Computed values

Q: What does r2SCAN on HSE06 geometries give for the carbon-titanium pair (CSi–TiSi) in 4H-carborundum (4H polytype, charge -1, spin 1/2, on the quasi-cubic site of Si and the quasi-cubic site of Si, about C1 symmetry, nucleus: Si with 4 C at 1.84 to 1.90 Å, 3.17 Å from the atom with the most spin) (remark: the isotropic part lacks core polarization)?
A: The A_iso(²⁹Si) is -29.8 MHz and the ²⁹Si dipolar hyperfine coupling T (A∥ = a_iso + 2T) is -1.21 MHz.